Computed values

r2SCAN on HSE06 geometries run on baddeleyite (zirconium oxide), N at an interstitial site, charge 0, spin 1/2, about C1 symmetry, nucleus: O with 1 N at 1.38 Å and 3 Zr at 2.18 to 2.35 Å, 1.38 Å from the atom with the most spin (remark: this charge is never the stable one) finished: ¹⁷O quadrupole coupling constant = -9.53 MHz, Voronoi atomic spin population ρ = 0.201 electrons
hybrid DFT (HSE06) run on amorphous gallium zinc oxide (Ga:Zn = 5:1 in atomic ratio) with interstitial hydrogen, sample #2, 174 atoms (remark: a learned potential made the glass; not checked against measurements; the RPA puts such levels lower in energy) finished: thermodynamic transition level (+1/-1) below EC (most favorable site per charge state, only hydride configurations at q = -1) = -0.12 eV, defect level +1/-1 below EC (positive = below the CBM), with each charge state at its minimum-energy site = 0.06 eV
hybrid DFT (HSE06) run on InGaZnO4 (indium gallium zinc oxide) in P2/m, Sn substituting for In next to a vacancy on the O sublattice, ordered cation arrangement, In site coordinated by 6 O (mean bond 2.19 Å), O site coordinated by 1 Ga + 3 In (mean bond 2.15 Å), magnetization 0 μB in the +3 charge state and 1 μB in the +2 charge state, metastable geometry in the +2 charge state (remark: one charge is never the lowest (negative U); the pair isn't bound at some charges) finished: (3+/2+) CTL above the VBM = 2.44 eV, (3+/2+) CTL below the CBM = 0.58 eV
ωB97M-V//ωB97X-D3(BJ) run on SiF + NH2 dissociation channel of the isolated SiF(NH2) molecule (remark: not checked against measurements) finished: D_0 = 4.70 eV